## HfCoAl [P31m, #157], substitutional gallium impurity at the cobalt site (9-fold site), 1/9 substitution
r2SCAN+rVV10 results
mean density of states in a window of roughly ±0.4 eV centred on E_F: 0.579 states/eV per atom

## Pd5Ag2 [C2/c]
DFT-PBEsol results
mean density of states in a window of roughly ±0.4 eV centred on E_F: 1.324 states/eV per atom
G_VRH: 46.91 GPa
Hill-averaged Young's modulus: 129.2 GPa
Hill-averaged Poisson ratio: 0.377
longitudinal acoustic velocity (polycrystalline average): 4.497 km/s
speed of sound (shear waves, polycrystal): 2.002 km/s